DFT-r2SCAN gives a neutral B interstitial in SrSi2 (P4132) (24-atom cell, Sr-rich) a formation energy E_f of 2.14 eV. DFT (LDA) gives PtSnSe4 (P-3m1, trigonal) a density of states within about 0.4 eV of the Fermi energy of 0.231 states/eV per atom.